First-principles data

Compound & System & Theory & Remark & Result \\
\hline
Al in place of one Ru atom 2.1 Å below the Al/Ru-terminated RuAl(110) surface & - & RPBE on rescaled rev-vdW-DF2 geometries & the same calculation in rev-vdW-DF2 missed its lab check on pure metals & substitution energy (Al taken from solid Al, Ru returned to solid Ru) -0.26 eV; segregation energy (from the like site 4.2 Å deep, negative if this site is favored) -0.53 eV \\
S in place of one Ni atom 0.3 Å below the Ni/Si-terminated NiSi(111) surface & axes b < a < c, S relaxes off the site & rev-vdW-DF2 & this method missed its lab check on pure metals & substitution energy (S taken from gaseous H2S minus H2, Ni returned to ferromagnetic solid Ni) -0.22 eV; segregation energy (from the like site 4.0 Å deep, negative if this site is favored) -3.02 eV \\
substitutional In atom in the top layer of Mo(110) & - & BEEF-vdW on rescaled rev-vdW-DF2 geometries & the same calculation in rev-vdW-DF2 missed its lab check on pure metals & substitution energy (In taken from gaseous InH3 minus 3/2 H2, Mo returned to solid Mo) -3.11 eV; segregation energy (from the like site 4.4 Å deep, negative if this site is favored) -2.15 eV \\
one F atom replacing one Si atom 0.6 Å under the Si-terminated (111) face of TiSi$_{2}$ in the C54 structure & unit cell with a < b < c, F leaves the site during geometry optimization & rev-vdW-DF2 & this method missed its lab check on pure metals; the clean surface is partly reconstructed & substitution energy (F taken from gaseous HF minus ½ H2, Si returned to solid Si) -0.53 eV; segregation energy (from the like site 4.4 Å deep, negative if this site is favored) -2.42 eV \\
Sn in place of one Si atom 1.5 Å below the Si-terminated CoSi2(111) surface & - & rev-vdW-DF2 & this method missed its lab check on pure metals; the thin clean slab is slightly more stable with its upper planes slid; metastable, as the impurity lies lower away from the site & substitution energy (Sn taken from solid α-Sn, Si returned to solid Si) 1.75 eV; segregation energy (from the like site 6.1 Å deep, negative if this site is favored) 0.05 eV \\
Si-terminated Mo$_{3}$Si(110) with one Mo atom 2.4 Å below the surface replaced by Ni & - & rev-vdW-DF2 & this method missed its lab check on pure metals & substitution energy (Ni taken from ferromagnetic solid Ni, Mo returned to solid Mo) 0.66 eV; segregation energy (from the like site 4.1 Å deep, negative if this site is favored) -0.45 eV \\
stepped Rh(211) with one Rh atom at a depth of 2.2 Å replaced by C & optimized geometry has C off its nominal site & rev-vdW-DF2 & this method missed its lab check on pure metals; metastable, as a structure with a displaced host atom lies lower & substitution energy (C taken from gaseous CH4 minus 2 H2, Rh returned to solid Rh) 2.25 eV; segregation energy (from the like site 4.5 Å deep, negative if this site is favored) -1.26 eV \\
Ru_Ta substitutional defect in amorphous Ta$_{2}$N & avg. over sites & PBEsol on r²SCAN geometries & not checked against measurements; a learned potential made the glass & substitution energy (against bulk Ru and bulk Ta) 1.16 eV \\